r2SCAN+rVV10 run on monoclinic cesium calcium cerium selenide (Cs2CaCe2Se6) (space group C2/m) finished: electron density-of-states effective mass = 27 m₀, effective density of states in the conduction band at room temperature = 3.6e+21 cm^-3, energy separation to the next conduction band = 0.00 eV, hole eff. mass = 2.5 m₀, m*_DOS,h = 4.9 m₀, valence band effective density of states Nv at room temperature = 2.7e+20 cm^-3